Formula; Case; Theory; Remark; Result
dried amorphous SiO2, with strained, exposed Si and 1.4 free OH per nm²; "reaction Hf(MeCp)2Me(OMe) → Hf(MeCp)2(OMe)* + Me* (opening one of the surface's Si-O bonds; Hf(MeCp)2Me(OMe) = methoxo(methyl)bis(methylcyclopentadienyl)hafnium), 1.45 nm² cell, gas at 10 Pa"; transition-state theory on HSE06-D3(BJ)//r2SCAN+rVV10; "r2SCAN+rVV10 missed its lab check on sticking probabilities; a higher saddle may lie on the way; one patch of a glass that a learned potential made; the slab has a lower form"; "log10 of the site-normalized net reaction rate in s⁻¹ at 150 °C, with competing channels neglected 2.9; log10 of the site-normalized net reaction rate in s⁻¹ at 250 °C, with competing channels neglected 4.0; log10 of the site-normalized net reaction rate in s⁻¹ at 350 °C, with competing channels neglected 4.0; log10 of the site-normalized net reaction rate in s⁻¹ at 450 °C, with competing channels neglected 3.5"
clean Ru(0001); "tricarbonyl(trimethylenemethane)ruthenium adsorbed on a full inhibitor layer of benzoic acid (bound by PhCOOH → C7H5O2* + ½ H2; 1.9 per nm²), less one molecule per cell,, cell footprint 1.57 nm²"; transition-state theory on r2SCAN+rVV10; "not checked against measurements; with estimated vibrations"; "Arrhenius E_des for intact molecular desorption at 250 °C 4.03 eV; log10 A (s⁻¹), molecular desorption, 250 °C 18.2; log10 k_des (k_des in s⁻¹) for desorption of the intact molecule at 150 °C -29.8; log10 k_des (k_des in s⁻¹) for desorption of the intact molecule at 250 °C -20.6; log10 k_des (k_des in s⁻¹) for desorption of the intact molecule at 350 °C -14.4"
amorphous HfO2 with 6.7 OH per nm²; "reaction MoO2Cl2 → MoO2Cl* + Cl* at a full inhibitor layer of bis(dimethylamino)dimethylsilane (bound by SiMe2(NMe2)2 + H* → SiC4H12N* + C2H7N; 1.7 per nm²), less one molecule per cell,, 1.19 nm² cell"; HSE06-D3(BJ)//r2SCAN+rVV10; "not checked against measurements; in the adsorbed product the ligand only bridges to the surface; one patch of a glass that a learned potential made"; energy of the adsorbed products relative to the separated reactants -1.54 eV
bare TiN(100); "reaction [C6H6N]* + WOCl4 → Cl* + [C6H6N]WOCl3 at a full inhibitor layer of aniline (bound by aniline → C6H6N* + ½ H2; 4.5 per nm²), 1.78 nm² cell"; optB88-vdW//r2SCAN+rVV10; "not checked against measurements; other bonds change too"; ΔE, separated reactants → separated products 0.55 eV
bare W(110); "reaction [C4H9S]* + SiH2(NEt2)2 → NEt2* + [C4H9S]SiH2(NEt2) (SiH2(NEt2)2 = bis(diethylamino)silane) at a full inhibitor layer of butanethiol (bound by BuSH → C4H9S* + ½ H2; 6.1 per nm²), less one molecule per cell,, 1.48 nm² cell, gas at 10 Pa"; transition-state theory on rev-vdW-DF2//r2SCAN+rVV10; "not checked against measurements; from a constrained structure, not a true saddle; the reference layer relaxed to a lower form; with estimated vibrations"; base-10 logarithm of the unimolecular rate constant from the adsorbed state in s⁻¹ at 250 °C -32.3